methylated amorphous SiO2 (a model of SiOCH), with 2.8 Si-CH3 and 1.4 OH per nm², reaction C4H12NOSi* + H* → C4H13NOSi at a full inhibitor layer of bis(dimethylamino)dimethylsilane (bound by SiMe2(NMe2)2 + H* → SiC4H12N* + C2H7N; 0.7 per nm²), 1.45 nm² cell by optB88-vdW//r²SCAN+rVV10 (remark: r2SCAN+rVV10 missed its lab check on layers' densities and losses; from a constrained structure, not a true saddle; one patch of a glass that a learned potential made; the products lie above the transition state; the saddle may be that of another motion; the slab may have a lower form) -> activation barrier 5.48 eV
(2×1)-reconstructed Si(100) carrying one H on every dimer atom, etch step (*Si)2(*SiH)SiH + H2O(g) + H2O(g) → (*Si)2(*SiH)Si(OH) + H2(g) + H2O(g) (H2O replacing H, with a second H2O as the proton's relay), 1.18 nm² cell by r²SCAN+rVV10 (remark: this method missed its lab check on barriers) -> activation barrier (from the adsorbed state) 1.20 eV, transition-state energy (relative to the separated reactants) 0.54 eV, reverse barrier (from the adsorbed products) 1.61 eV, overall barrier (largest rise from any state to a later one, desorption included) 1.20 eV
H-terminated Si₀.₅Ge₀.₅(100)-(2×1) (one H per dimer atom), reaction Si-H* + SiH4 → Si-SiH3* + H2, 1.22 nm² cell by optB88-vdW//r²SCAN+rVV10 (remark: r2SCAN+rVV10 missed its lab check on barriers; one random arrangement of the alloy; other bonds change too) -> activation barrier (from the adsorbed state) 2.12 eV, transition-state energy (relative to the separated reactants) 1.85 eV
β-Si₃N₄(0001) slab carrying 6.0 OH and 6.0 NH surface groups per nm², reaction O-H* + Ru(cymene)(chd) → O-Ru(chd)(cymene·H)* (Ru(cymene)(chd) = (1,3-cyclohexadiene)(p-cymene)ruthenium), 1.50 nm² cell by r²SCAN+rVV10 (remark: this method missed its lab check on barriers; a lower path may exist; the saddle may be that of another motion; the slab has a lower form) -> activation barrier (from the adsorbed state) 1.67 eV, transition-state energy (relative to the separated reactants) 0.79 eV
amorphous Si2N2O, reaction Si-O + NH3 → Si-NH2 + H-O of one molecule with one Si-O bond, at one 1.61 Å bond picked as typical, with the attacked Si bonded to 3 O and 1 N, and the leaving O to 2 Si at an angle of 122° to the bond by r²SCAN on r²SCAN+rVV10 geometries (remark: barely checked against measurements; a learned potential made the glass; other bonds change too; probably about 0.2 eV too low, to judge by coupled cluster on molecules; includes the molecule's move from another atom, where it may react more easily; the attacked bond doesn't fully break) -> activation barrier (from the molecule's lowest state beside the bond) 2.81 eV